Computed values

[LAK with a full core hole on r2SCAN geometries] non-crystalline In–Ga–Zn oxide with [In]:[Ga]:[Zn] = 1:1:2, O atom (neighbours Ga at 1.83 Å (which has 4 O), Ga at 1.84 Å (4 O), In at 2.21 Å (6 O)), quenched structure 1, no defects, broadening of 1 eV, energy axis shifted so the ZnO peak matches experiment (remark: such values missed their lab check; a learned potential made the glass): O K-edge absorption threshold (taken at a cross-section of 0.25 Mb) = 532.39 eV, O K-edge absorption centroid position in the 528–548 eV window = 538.47 eV, O K-edge NEXAFS peak position (1st of 2) = 535.3 eV, O K-edge XAS peak position (peak 2 of 2) = 539.7 eV
[r2SCAN] amorphous-phase InGaZnO4, O atom (bonded to 2 In and 1 Ga; to 2 In, 1 Ga and 1 Zn without the defect; 3.32 Å from the defect) at interstitial H (charge -1; as a hydroxyl; nearest metals Ga at 2.3 Å, In at 2.4 Å, Ga at 2.4 Å, Ga at 2.6 Å and In at 3.0 Å) (remark: such values missed their lab check; a learned potential made the glass; metals trap two of the electrons, and in HSE06 such forms are almost never as stable as charge +1; includes a lasting rearrangement of the glass): ¹⁷O C_Q = 4.78 MHz, EFG asymmetry parameter η = 0.57
[DD-r2SCAN + one-dimensional multiphonon theory with HSE06 coupling] β-Si3N4 (space group P63/m), As on N's site, on the N site with 3 Si neighbours at a mean 1.74 Å, net spin 0 μB at charge 0 and 1 μB at charge -1 (remark: one charge is never the lowest (negative U); from an extrapolated curve; such values missed their lab check badly, and real capture can be far faster): electron capture cross section by direct multiphonon emission at 300 K for the defect in charge state 0 = 7.3e-15 cm²
[PBEsol on r2SCAN+rVV10 geometries] slab model of the monoclinic HfO2 (101) surface (P21/c, free-standing, 3 cation layers), bare surfaces (remark: not checked against measurements; the film left that phase as it relaxed, and what it became depends on the search): slab energy in excess of the bulk crystal divided by the total area of both surfaces = 1.494 J m⁻², E − E(bulk monoclinic P21/c) = 1269.4 meV per cation, unsigned vacuum potential jump ΔV_vac between opposite faces = 0.00 eV
[r2SCAN+rVV10] amorphous SiO2 surface with an OH density of 4.1 nm⁻², etch step (*O)SiF3 + HF(g) → *OH + SiF4(g) (HF breaking the last Si-O back bond; once the site has reacted with 2 HF), initial Si site coordination: 3 F at 1.56/1.57/1.57 Å + 1 O at 1.60 Å, A_cell = 1.45 nm² (remark: this method missed its lab check on barriers; a lower path may exist; one patch of a glass that a learned potential made; one site of one small amorphous model; the surface is metastable, as it has a lower form): intrinsic activation energy (relative to the adsorbed reactant) = 1.23 eV, TS energy relative to separated reactants = 0.68 eV, reverse activation energy from the adsorbed products = 1.11 eV
[RPBE//rev-vdW-DF2] CCHCHC(C)O(a) → CCHCHCO(a) + C(a) on the iridium (211) surface (remark: not checked against measurements): reaction energy for separately adsorbed reactants and products = -0.63 eV
[r2SCAN+rVV10] gaseous tetraethoxygermane (Ge(OEt)4), Ge atom (bonded to 4 O), isolated molecule: d(Ge–O) = 1.76 Å
[ωB97M-V//ωB97X-D3(BJ)] e + Si(OH)2 → OH + Si(OH)+ + 2e (dissociative ionization, gas phase) (remark: not checked against measurements): thermochemical threshold Eth(0 K) = 11.84 eV
[HISS] bixbyite In2O3 (space group Ia-3), Cu on In's site, on the In site with 6 O neighbours at a mean 2.19 Å, net spin 2 μB at charge 0 and 1 μB at charge -1, in a metastable form at charge 0: mass-weighted structural difference ΔQ = (Σ mi ΔR_i²)^½ between charge states 0 and -1 = 2.55 amu^½ Å, max. atomic displacement, 0/-1 = 0.28 Å
[HSE06 on r2SCAN geometries] amorphous oxide of Ga and Zn in the atomic ratio 1:2, O vacancy holding one H (charge 0; as H on metal; the missing O was bonded to 3 Ga; nearest metals Ga at 1.7 Å, Ga at 1.9 Å, Ga at 2.1 Å, Zn at 2.6 Å and Zn at 3.4 Å) (remark: not checked against measurements; a learned potential made the glass; it may ionize in a larger cell; this form is never the stable one in HSE06): rms width of the whole ESR spectrum from In, Ga and H hyperfine coupling = 89.1 mT, standard deviation σ of the entire In, Ga and H hyperfine pattern in ESR after removing the nucleus with the largest contribution = 8.6 mT, spin PR (fraction of the ~160-atom supercell) = 0.036
[rev-vdW-DF2//r2SCAN+rVV10] H/Si(100)-(2×1) with H-Si-Si-H dimers, etch step H2O2(g) → H2O (near the surface, with no covalent bond to it) + O (on the site's own Si and its neighbour Si), with the surface's Si-Si parted (the first reaction of H2O2 near the Si-O back bond of (*O)(*Si)(*SiH)SiH; O inserted in one of its back bonds), 1.18 nm² slab model (remark: r2SCAN+rVV10 missed its lab check on barriers; another bond may react more easily): energy barrier from the adsorbed reactants to the transition state = 0.36 eV, barrier height relative to the separated reactants = 0.04 eV, back-reaction barrier = 5.50 eV, overall forward barrier (maximum energy rise between any two states in reaction order) = 0.36 eV
[r2SCAN+rVV10 in VASP] Ir_4 on graphene, unreacted with the surface (remark: this method missed its lab check): energy of the heaped or upright form less the flat-lying form = -1.02 eV
[transition-state theory on optB88-vdW//r2SCAN+rVV10] Ru(0001) (clean surface), bis(cyclopentadienyl)ruthenium adsorbed on a full inhibitor layer of pyridine (bound by pyridine → pyridine*; 2.5 per nm²), less one molecule per cell,, slab cell with a surface area of 1.57 nm² (remark: not checked against measurements; with estimated vibrations): Ea(molecular desorption, 250 °C) in the Arrhenius rate law = 0.80 eV, 150 °C rate constant for desorption as the intact molecule, as log10(k/s⁻¹) = 7.8, 250 °C rate constant for desorption as the intact molecule, as log10(k/s⁻¹) = 9.7, 350 °C rate constant for desorption as the intact molecule, as log10(k/s⁻¹) = 10.9
[HSE06 ΔSCF] Al2O3 on In-terminated InP(001), O atom (bonded to 2 Al at 1.81 to 1.85 Å and 1 In at 2.14 Å; 0.7 Å into the amorphous Al2O3 from the interface) in a stack (remark: atoms' shifts narrowly missed their lab check; one small model of the interface): O 1s core-level shift with respect to the mean binding energy in the a-Al2O3 interior = -0.39 eV
[B2GP-PLYP-D3(BJ)//ωB97X-D3(BJ)] the gas-phase dissociative electron attachment e⁻ + 1-C4F8 → CF3CF2CFCF + F⁻, parent molecule: octafluoro-1-butene (remark: not checked against measurements): thermochemical threshold Eth(0 K) = 2.01 eV
[r2SCAN] amorphous In-Ga-Zn oxide (In:Ga:Zn = 3:1:2), O atom (neighbours Zn at 2.03 Å (which has 4 O), In at 2.12 Å (6 O), In at 2.14 Å (5 O), Zn at 2.23 Å (4 O); 3.64 Å from the defect) at an O vacancy holding two H (charge 0; as two H on metals; the missing O was bonded to 2 In, 1 Ga and 1 Zn; nearest metals In at 2.1 Å, In at 2.1 Å, Ga at 2.3 Å, Zn at 2.8 Å and Ga at 3.3 Å) (remark: not checked against measurements; a learned potential made the glass; includes a lasting rearrangement of the glass; with the core hole its sign may differ): ΔEB(O 1s, initial state) with respect to the pristine-film O average = -0.13 eV, initial-state ΔBE(O 1s) vs. the same atom without the defect = -0.51 eV